Computed values

According to r²SCAN+D3(BJ), orthorhombic Cl2F2Ti (Cmmm) ((010) biaxial strain, ε = -1%) has a theoretical band gap of 1.49 eV.
At the WC level, orthorhombic GaNi2Sb (Pmn21) shows a density of states within about 0.2 eV of the Fermi energy of 0.317 states/eV per atom.
At the PBEsol level, hexagonal AsBr2KSr2 (P-6m2) shows an incompressibility of 25 GPa.
According to PET-OMAD-S (machine-learned potential), InAlN2 (P3m1) (-0.5% biaxial strain in the (0001) plane) has a cell volume per atom of 12.8 Å^3/atom.
At the r2SCAN level, thortveitite-type Ge2In2O7 shows a theoretical minimum direct band gap of 2.684 eV. As measured, it has a band gap of 4.43 eV.
At the PBE level, ScAlO3 (R3) (R3 order with 71% unlike pairs) (remark: doubtful: it includes the strain energy of another functional's geometry) shows an energy relative to the R3c ordering of 34.07 meV per atom.
At the PBE level, orthorhombic CdCoO3 (Pnma) shows a density of states within about 0.4 eV of the Fermi energy of 0.716 states/eV per atom, a maximum site-projected spin moment of 0.956 μ_B and an energy per atom referenced to the C2/c structure of 84.88 meV per atom.
At the r²SCAN+rVV10 level, a two-dimensional structure of S3SeW2 (remark: doubtful) shows an electron affinity (EA) of 3.56 eV.
According to CHGNet 0.3.0 (machine-learned potential), TaWC2 (P4/mmm) (+2.4% biaxial strain in the (100) plane) has a strain energy Es of 6.077 meV per atom and an average in-plane stress (tensile positive) of 3.848 GPa.
At the EAM (force field) level, rhombohedral Co7Mo3W3 (R3m) (uniaxially strained by +2% along [0001]) shows a strain energy Es of 3.724 meV per atom and a σ (uniaxial, tension positive) of 4.329 GPa.
According to LDA, monoclinic GeO8Ti2Zr (P2) (+3% [010] uniaxial strain, lateral dimensions fixed) has a strain energy Es of 9.428 meV per atom and a σ (uniaxial, tension positive) of 8.495 GPa.
At the MACE-MPA-0 (machine-learned potential) level, trigonal MoN2W (P-3m1) shows a cell volume per atom of 10.0 Å^3/atom.
At the MACE-MPA-0 (machine-learned potential) level, monoclinic NbO5Ta (P2/m) shows a cell volume per atom of 14.4 Å^3/atom.
At the HSE06@PBE level, monoclinic GeSe6SiSn (Cc) shows a theoretical minimum direct band gap of 2.095 eV.
According to SevenNet-l3i5 (machine-learned potential), orthorhombic Al4CuIrRu2 (Pmmm) ((100) biaxial strain, ε = +2.25%) has a strain energy Es of 10.68 meV per atom and an average in-plane stress (tensile positive) of 5.541 GPa.
According to PBEsol, orthorhombic Cr2NbO8Ti (Cmmm) (cell parameters taken from TiRu2NbO8) has a net magnetization of 0.42 μ_B/atom.
According to HSE06@PBE, InAl2As3 (C222) (-1.6% uniaxial strain along [010]) has a theoretical band gap of 1.82 eV.
According to PBE, tetragonal CoFeNi (I4mm) has a cell volume per atom of 11.2 Å^3/atom.
According to PBE, L12 MgAg3 (Pm-3m) has an incompressibility of 78 GPa.
According to r2SCAN, rhombohedral B2K2MnO6 (R-3m) has a net magnetization of 0.00 μ_B/atom.
According to PBE0@PBE, orthorhombic N2OSi2 (Cmc21) ((010) biaxial strain, ε = +1.2%) has a theoretical band gap of 7.04 eV.
According to PET-MAD-S 1.6 (machine-learned potential), a two-dimensional structure of NbS6W2 (uniaxial strain εxx = +1.2%, x ∥ shortest lattice vector) has a strain energy Es of 1.498 meV per atom and a σ2D (uniaxial, tensile positive) of 1.301 N/m.
At the PBEsol level, monoclinic Ge6Si5Sn (C2) (uniaxially strained by +3% along [010]) shows a strain energy Es of 6.211 meV per atom and a σ (uniaxial, tension positive) of 3.049 GPa.
According to RPBE, orthorhombic Cr2SeTe (Amm2) ((100) biaxial strain, ε = -2.25%) has a theoretical band gap of 0.00 eV.